DFT results

DFT-r2SCAN predicts that SrNiSi (P4/nmm) has a DOS within ~0.2 eV of E_F of 0.581 states/eV per atom.
DFT-PBEsol predicts that LaCr2Si2C (P4/mmm) (+1% uniaxial strain along [001], other dimensions held) has a DOS within ~0.2 eV of E_F of 0.730 states/eV per atom, an elastic strain energy of 1.258 meV atom⁻¹ and a uniaxial stress (+ tensile, − compressive) of 2.756 GPa.